Computed values

compound & space group & case & functional & remark & ⁶⁹Ga isotropic hyperfine coupling [MHz] & dipolar hyperfine coupling T(⁶⁹Ga) (A∥ = A_iso + 2T) [MHz] \\
\hline
wurtzite gallium nitride & P6₃mc, no. 186 & Os on the Ga site, charge +3, spin 1, about C3v symmetry, nucleus: Ga with 4 N at 1.93 to 2.00 Å, 5.18 Å from the atom with the most spin & DD-PBE0 on HSE06 geometries & the isotropic part lacks core polarization & -1.64 & -0.02 \\
ZB gallium arsenide & - & complex of a Ga vacancy and an As antisite on the Ga site, charge -2, spin 1/2, about Cs symmetry, nucleus: Ga with 4 As at 2.45 to 2.46 Å, 6.11 Å from the atom with the most spin, mean of 2 alike & r2SCAN on HSE06 geometries & the isotropic part lacks core polarization; in a test radical the isotropic part was over 25% off the all-electron value & 58.1 & 1.71 \\
monoclinic gallium oxide & - & complex of Li on the Ga site and F on the O site, charge +1, spin 1, on the Ga site with 4 O at a mean 1.84 Å and the O site with 3 Ga at a mean 1.91 Å, about Cs symmetry, nucleus: Ga with 4 O at 1.82 to 1.89 Å, 1.89 Å from the atom with the most spin, mean of 2 alike & HSE & the isotropic part lacks core polarization & -39.4 & 0.62 \\